At the r2SCAN+D3(BJ) level, Au substituting for Ta (14-fold site) in Ta2Se [P4/nmm] (1 in 16) shows a lattice parameter along the a axis of 3.349 angstrom, a c-axis length of 10.03 angstrom, a doped-site bond distance d<sub>avg</sub>, averaged over the 14 nearest neighbours of 3.038 angstrom and a change in average atomic volume of 0.351 %.

At the DFT-PBEsol level, tetragonal HfSc<sub>3</sub>Mg<sub>2</sub> [P4/mmm, no. 123] shows a C<sub>33</sub> of 75.67 GPa, a C<sub>44</sub> of 56.65 GPa, a polycrystalline longitudinal sound velocity of 4.877 km/s, a speed of sound (shear waves, polycrystal) of 2.830 km/s and a Θ<sub>D</sub> (elastic) of 330.3 K.

At the TASK level, NaLiBe2As2 [P-3m1] (remark: doubtful) shows a conduction-band effective mass of 0.67 m_e.

According to DFT-HSE06, a neutral H vacancy (2-fold site) in KH3Cu2P2O8F2 [C2/m] (36-atom cell) (remark: doubtful: the k-mesh, or the interpolation on it, may be too coarse) has a computed E<sub>gap</sub> (HOMO-LUMO) of 0.145 eV.

At the AM05 level, a neutral C interstitial defect (C<sub>i</sub>) in tetragonal Ni<sub>4</sub>Ru [I4/m, no. 87] (30-atom cell, Ru-rich) (remark: doubtful: it includes the strain energy of another functional's geometry) shows a defect formation energy of 0.53 eV.

At the DFT-r2SCAN level, the (100) surface of PtZn3 [Pmmn] (4.4 Å film) shows a work function Φ of 4.47 eV.

At the vdW-DF-cx level, the hexagonal Pd<sub>3</sub>Pt<sub>3</sub>Mo (0001) surface [P6<sub>3</sub>/m, no. 176] (6.7 Å film) shows a work function Φ of 5.41 eV.

According to DFT (LDA), KTlI2 [R-3m] has a formation energy per atom of -1.27 eV atom⁻¹.

At the DFT-HSE06 level, a W dopant on a Zr site (W<sub>Zr</sub>) in tetragonal Zr<sub>2</sub>MgAs<sub>2</sub> [P4/mbm, no. 127] (1 in 12) shows an electronic density of states near the Fermi level (within about 0.4 eV) of 0.365 states/eV per atom.

According to DFT-PBEsol, a neutral Ga antisite on the In site (Ga<sub>In</sub>) (next to 4 P) in rhombohedral GaIn<sub>3</sub>P<sub>2</sub>Sb<sub>2</sub> [R3m, no. 160] (32-atom cell) has an electronic density of states near the Fermi level (within about 0.4 eV) of 0.057 states/eV per atom.

According to DFT-r2SCAN, tetragonal Cu<sub>3</sub>YSr<sub>2</sub>O<sub>6</sub> [P4/mmm, no. 123] has a formation energy per atom of -2.13 eV atom⁻¹.

According to r2SCAN-L, an As dopant on a N site (As<sub>N</sub>) in orthorhombic Nb<sub>2</sub>CN [Cmc2<sub>1</sub>, no. 36] (1 in 8) (remark: doubtful: it includes the strain energy of another functional's geometry) has a substitutional energy of 3.91 eV.

At the DFT-r2SCAN level, monoclinic TiZn<sub>2</sub>Ag<sub>4</sub>GeSe<sub>8</sub> [C2, no. 5] shows a formation energy per atom of -0.55 eV atom⁻¹.

At the PET-OMat-S (machine-learned potential) level, rhombohedral Hf<sub>4</sub>KCs<sub>3</sub>Te<sub>8</sub> [R3m, no. 160] shows a Voigt–Reuss–Hill shear modulus of 17.09 GPa, a VRH Young's modulus of 43.31 GPa, a C<sub>11</sub> of 49.84 GPa, a C<sub>12</sub> of 17.77 GPa, a C<sub>13</sub> of 21.60 GPa and a C<sub>33</sub> of 59.38 GPa.

According to optB88-vdW, a Pb dopant on a Sn site (Pb<sub>Sn</sub>) in monoclinic SnCa<sub>2</sub>GeTe<sub>4</sub> [P2/m, no. 10] (1 in 4) (remark: doubtful: it includes the strain energy of another functional's geometry) has a substitutional energy of -0.26 eV.

At the DFT (LDA) level, the cubic CuNiTe (110) surface [F-43m, no. 216] (10.2 Å film) shows an electronic density of states near the Fermi level (within about 0.2 eV) of 0.509 states/eV per atom.

According to SevenNet-l3i5+D3(BJ) (machine-learned potential), the neutral Cs self-interstitial (Cs<sub>i</sub>) in trigonal Cs<sub>2</sub>SiH<sub>6</sub> [P-3m1, no. 164] (54-atom cell, from the pure elements) has a defect formation energy of 1.06 eV.

At the DFT-PBEsol level, the monoclinic RuLa<sub>3</sub>Te (010) surface [C2/m, no. 12] (4.3 Å film) shows a surface energy per unit area of 0.78 J m⁻².

According to DFT-HSE06, rhombohedral Ga<sub>4</sub>Ni<sub>2</sub>CoCa [R-3m, no. 166] has a computed bandgap energy of 0.00 eV.

According to rVV10, a sheet of Ga2TeS [P63mc] (4 layers) (remark: doubtful) has a work function Φ of 4.34 eV.

At the DFT (LDA) level, tetragonal HfCs<sub>2</sub>Br<sub>4</sub>ClI [I4mm, no. 107] (remark: doubtful: it includes the strain energy of another functional's geometry) shows a formation energy per atom of -1.95 eV atom⁻¹.

According to PET-OMat-S (machine-learned potential), a neutral Mg vacancy in MgZrPdZn [F-43m] (32-atom cell, from the pure elements) has a defect formation energy of 2.22 eV.

At the DFT-HSE06 level, a neutral Fe antisite on the Co site (Fe<sub>Co</sub>) in cubic Co<sub>4</sub>FeZr [F-43m, no. 216] (24-atom cell, from the pure elements) (remark: doubtful: it includes the strain energy of another functional's geometry) shows a defect formation energy of -0.61 eV.

According to DFT-r2SCAN, the tetragonal WNb<sub>2</sub> (001) surface [I4/mmm, no. 139] (4.9 Å film) (remark: doubtful) has an electronic density of states near the Fermi level (within about 0.2 eV) of 1.002 states/eV per atom.